DFT results

Cs2AuPO4 (C2/m, monoclinic) by r2SCAN meta-GGA → total magnetic moment per atom 0.00 μ_B/atom
bismuth orthovanadate (P21/c, monoclinic) by r²SCAN+U → K0 46 GPa; vs lab value: BiVO4 (C2/c): bulk modulus = 150 GPa
Sn4O7 (P42/m, tetragonal) by r²SCANh → V/N 13.2 Å³ per atom
antiperovskite Sc3InN (Pm-3m), (210) surface by r2SCAN meta-GGA → vacuum work function 3.33 eV
RbNaAl2Te4 (P4/nbm, tetragonal) by r²SCAN+rVV10 → mass density 4.45 g cm⁻³, formation energy ΔEcp relative to the most competing phases 18 meV atom⁻¹, atomization energy per atom 3.30 eV atom⁻¹
ScTiCu3 (I4mm) by r²SCAN, from the Fermi surface → mean plasma frequency 3.57 eV
NiZnAl4 (P4/mcc, tetragonal), (210)-oriented surface, NM calculation by r2SCAN meta-GGA → surface energy 1.27 J m⁻²
LiBeSc2Ti4N7 (R3m) by anisotropic Eliashberg theory in r²SCAN → anisotropic Eliashberg Tc (r2SCAN) 10.7 K
AgZn4Pd2AuO8 (Pmmm, orthorhombic), temperature: 300 by Boltzmann equation in PET-MAD, on a structure that the potential relaxed and DFT didn't → relative weight of the Wigner coherence term in κ_lat at 300 K (BTE with an ML interatomic potential) 2.79 %, proportion of heat-carrying phonon scattering due to 4-phonon interactions at 300 K (Peierls-Boltzmann equation, machine-learning force field) 10.4 %, phonon MFP at 50% of cumulative κL at 300 K from the Boltzmann transport equation with an MLIP 18.6 nm, lattice thermal conductivity κa at 300 K (Boltzmann transport, ML potential) 6.32 W/(m·K), lattice thermal conductivity along the b axis at 300 K from the Boltzmann transport equation with a machine-learning potential 17.98 W/(m·K), lattice thermal conductivity along the c axis at 300 K (BTE, MLIP) 4.75 W/(m·K)
K8Ba4Y4Se11SI3Br (P21/m, monoclinic) by HSE06 hybrid DFT → computed band gap 2.74 eV
Ag3ZrTeI5 (Cm) by HSE06 hybrid DFT → computed band gap 1.99 eV
Ba2SrCaIn2Sb2O12 (P1) by HSE06 hybrid DFT → computed band gap 3.30 eV
Mg2Hf(CN2)N2 (P-3m1, trigonal) by r²SCAN, of the electrons alone, at long wavelengths → birefringence δ 0.024, refractive index 2.283
MnFe6Ge2 (P-3m1, trigonal), (10-12)-oriented surface by r2SCAN meta-GGA → surface energy 1.91 J m⁻²
MgMnO2 (R-3m), (10-14) surface by r²SCAN+U → valence band maximum below the vacuum level 3.94 eV
Na2ZnGeSe4 (I-4, tetragonal) by r²SCAN+rVV10 → mass density 4.05 g cm⁻³, atomization energy per atom 3.20 eV atom⁻¹
AgScTe2 (C2/m, monoclinic) by strained cells' stresses (r²SCAN) → input longitudinal modulus for the AMSET calculation 66 GPa
BiInSnGeTe6 (P-3), temperature: 900, bands: hse06, carriers: electrons, doping: 19 by strained cells' stresses (r²SCAN+rVV10) → input longitudinal modulus for the AMSET calculation 43 GPa
La4Ni2ZrTiO12 (P-1) by r²SCAN+U, with HSE06's ε∞ → maximum zone-center phonon frequency with LO-TO splitting 752 1/cm
CsWReSiN6 (I41/a, tetragonal) by r2SCAN meta-GGA → V/N 19.9 Å³ per atom
La8Ga7Si9 (P-6m2) by r²SCAN+rVV10 → formation energy from the elements -0.80 eV atom⁻¹
2H-gold by r2SCAN meta-GGA → computed band gap 0.00 eV; vs lab value: Au (Fm-3m): band gap = 0 eV (a metal, no gap)
Mg3V2O8 (Cmce), (130) surface by r2SCAN meta-GGA → valence band maximum below the vacuum level 7.67 eV
ordered Hg0.25Cd0.75Se2 (R-3, rhombohedral), temperature: 300 by Boltzmann equation in r²SCAN+rVV10 → average lattice thermal conductivity at 300 K from the Boltzmann transport equation with r2SCAN 0.83 W/(m·K), lattice thermal conductivity along the least conductive direction at 300 K (BTE, r2SCAN) 0.80 W/(m·K), max/min LTC anisotropy at 300 K (DFT-r2SCAN + BTE) 1.09, average phonon linewidth-to-frequency ratio at 300 K from the Boltzmann transport equation with r2SCAN 6.23 %, Wigner coherence term as a fraction of the total lattice thermal conductivity at 300 K (r2SCAN, Boltzmann transport) 30.18 %
La3Cu3BiSb3 (R3c, rhombohedral), temperature: 300 by derived from AMSET without the carriers' screening of phonons (r²SCAN's bands fitted to HSE06's, with spin-orbit coupling), and from the phonons' Boltzmann equation (r²SCAN) → maximum p-type thermoelectric figure of merit at 900 K (κL scaled from 300 K) 1.67
CoNiBe2 (P4/mmm) by r2SCAN meta-GGA → G 139 GPa, Young's modulus (Y) 341 GPa
gallium orthoarsenate (P21/c, monoclinic), temperature: 300 by Boltzmann equation in r²SCAN → average lattice thermal conductivity at 300 K from the Boltzmann transport equation with r2SCAN 22.93 W/(m·K), lattice thermal conductivity along the least conductive direction at 300 K (BTE, r2SCAN) 19.47 W/(m·K), max/min LTC anisotropy at 300 K (DFT-r2SCAN + BTE) 1.52, average phonon linewidth-to-frequency ratio at 300 K from the Boltzmann transport equation with r2SCAN 1.10 %, Wigner coherence term as a fraction of the total lattice thermal conductivity at 300 K (r2SCAN, Boltzmann transport) 1.88 %
Mn3Ta2O8 (I41/a) by r²SCAN+U → K0 137 GPa
TlLaW2O8 (I-4, tetragonal) by r²SCAN+rVV10 → formation energy from the elements -2.56 eV atom⁻¹
marcasite-type ruthenium ditelluride, temperature: 900, bands: hse06, carriers: electrons, doping: 19 by strained cells' levels (r²SCAN, without spin-orbit coupling) → electron deformation potential 3.3 eV
Sr2Zr7O16 (P-1, triclinic) by r2SCAN meta-GGA → mass density 5.63 g cm⁻³, formation energy ΔEcp relative to the most competing phases 58 meV atom⁻¹, atomization energy per atom 7.18 eV atom⁻¹
thorium dicarbide (I4/mmm, tetragonal) by r2SCAN meta-GGA → total magnetic moment per atom 0.00 μ_B/atom